DFT results

(10-10) surface of ruthenium carrying 1.1 Cl per nm² on the terrace, etch step *RuOCl2 + *Cl → RuOCl3(g) (the Ru is an adatom, and takes Cl from the terrace), 0.92 nm² surface cell
functional: r2SCAN+rVV10
remark: r2SCAN+rVV10's magnetism here may be an artefact
ΔZPE of the barrier: -0.01 eV

Ge(001)-(2×1):H surface, apart from the reacting sites, reaction Br* + H* → HBr(g) (recombinative desorption) at facing atoms of two dimer rows (Ge-Br and Ge-H), 2.56 nm² surface cell
functional: r2SCAN+rVV10
ZPE correction to the barrier: -0.07 eV

clean GaSb(110), etch step *SbH + HF(g) → F (on 1 Ga) + *SbH-H (HF splitting its H-F bond; once the site has reacted with 1 HF), 1.58 nm² surface cell
functional: r2SCAN+rVV10
ZPE correction to the activation energy from the adsorbed state: -0.17 eV
ΔZPE (separated reactants → TS): -0.10 eV
vibrational zero-point correction to ΔE_ads of the unreacted molecule: 0.08 eV
ΔZPE of reaction, from isolated reactants to product: -0.04 eV

pristine InAs(110) surface, etch step *InBr2 + Br2(g) → *InBr2-Br + Br (on 1 As), where Br is shared with In (Br2 splitting its Br-Br bond; once the site has reacted with 2 Br2), 1.57 nm² surface cell
functional: r2SCAN+rVV10
remark: the saddle covers only a later part of the step; the saddle may be that of another motion
zero-point energy correction to the activation barrier, measured from the initial state of the path: -0.01 eV
ΔZPE of the transition state relative to the separated reactants: 0.01 eV

ScF3(100) at its fivefold site, ligand transfer F* + AlCl(CH3)2 → Cl* + AlF(CH3)2, which hands Cl to a top Sc atom (originally bonded to 5 F; already with 1 Cl in place of as many F), 1.62 nm² surface cell
functional: r2SCAN+rVV10
remark: other bonds change too; the saddle covers only part of the step; the saddle may be that of another motion
zero-point correction to the activation barrier from the adsorbed state: 0.01 eV
ΔZPE of the transition state relative to the separated reactants: 0.02 eV

clean Si(100) p(2×2) with buckled dimers, reaction H2O → OH* + H* (dissociative adsorption), 1.18 nm² supercell
functional: r2SCAN+rVV10
zero-point energy correction to the activation barrier from the adsorbed state: -0.15 eV
ΔZPE (separated reactants → transition state): -0.04 eV
ΔZPE_ads (pre-reaction state): 0.11 eV

Si0.5Ge0.5(100)(2×1) with two Cl per dimer (one on each atom), etch step (*Ge)2SiCl2 + H(g) → (*Ge)SiHCl2 + *Ge• (H• breaking the Si-Ge back bond, from the Si side; once the site has reacted with 1 Cl2), initial bond lengths of one Si at the site: Si–Cl 2.03, 2.09 Å and Si–Ge 2.37, 2.43 Å, 2.43 Å bond cleaved, 1.22 nm² cell
functional: r2SCAN+rVV10
remark: includes the strain of a crowded layer; one random arrangement of the alloy; the saddle may be that of another motion
ZPE correction to the activation energy from the adsorbed state: 0.01 eV
ΔZPE (separated reactants → TS): 0.04 eV

clean α-MoO3(010) surface, ligand transfer O* + WOF4 → O-WOF3* + F*, which hands F to a top Mo atom (originally bonded to 6 O), 1.29 nm² surface cell
functional: r2SCAN+rVV10
remark: the slab may be too thin
zero-point correction to the activation barrier from the adsorbed state: 0.01 eV
ΔZPE of the transition state relative to the separated reactants: 0.03 eV
change in zero-point energy on adsorption, before reaction: 0.03 eV
ΔZPE of reaction (separated reactants → product): 0.04 eV

bare Ag(111) facet, reaction ZnEt2 → ZnEt* + Et* (dissociative adsorption), 1.15 nm² surface cell
functional: r2SCAN+rVV10
zero-point energy correction to the activation energy from the adsorbed state: 0.00 eV
ZPE(TS) − ZPE(separated reactants): -0.03 eV
zero-point vibrational contribution to ΔE_ads in the pre-reaction state: -0.03 eV
ΔZPE of reaction (separated reactants → product): -0.02 eV

O(2×1)/W(110) (θ = 0.50 ML, threefold hollow), reaction SiH3(NiPr2) → SiH3* + NiPr2* (dissociative adsorption), 1.13 nm² surface cell
functional: r2SCAN+rVV10
zero-point energy correction to the activation energy from the adsorbed state: -0.04 eV
ZPE(TS) − ZPE(separated reactants): -0.04 eV
zero-point vibrational contribution to ΔE_ads in the pre-reaction state: -0.01 eV
ΔZPE of reaction (separated reactants → product): -0.07 eV

hydroxylated monoclinic HfO2(001), with 7.6 bridging OH per nm², reaction O-H* + O-GaMe2* → (O)2GaMe* + CH4 (later ligand exchange; following O-H* + GaMe3 → O-GaMe2* + CH4; the grafted Ga is bonded to two O of the surface), 1.06 nm² cell
functional: r2SCAN+rVV10
zero-point energy correction to the activation energy: -0.10 eV

hydroxylated α-cristobalite SiO2(101) (single silanols, 4.9 OH/nm²), reaction O-SiH3* + H2Se → O-SiH2(SeH)* + H2 (co-reactant's ligand exchange; following O-H* + SiH3(NiPr2) → O-SiH3* + HNiPr2; the grafted Si is bonded to one O of the surface), 1.63 nm² supercell
functional: r2SCAN+rVV10
zero-point energy correction to the activation barrier from the adsorbed state: 0.02 eV
ΔZPE (separated reactants → transition state): 0.06 eV
ΔZPE_ads (pre-reaction state): 0.04 eV
change in zero-point energy from isolated reactants to isolated products: -0.08 eV